Computed values

t-hafnium oxide, +3% (110) biaxial strain, out-of-plane dimension fixed by GW (G0W0@LDA) → calculated energy gap 6.43 eV [experimental value: unstrained HfO2 (amorphous): band gap 5.7 eV (electron energy loss spectroscopy)]